Computed values

hybrid DFT (HSE06) run on NiHfGe2 (#129) finished: ΔH_f = -0.54 eV per atom